First-principles data

formula & case & method & remark & shortest edge of the pseudocubic cell [Å] & middle edge of the pseudocubic cell [Å] & longest edge of the pseudocubic cell [Å] \\
\hline
antipolar orthorhombic (Pbca) ZrO2 with S on 3.12% of the anion sites & Zr$_{32}$O$_{62}$S$_{2}$ supercell, cell shape and volume relaxed to zero stress & PBEsol & not checked against measurements & 5.047 & 5.094 & 5.289 \\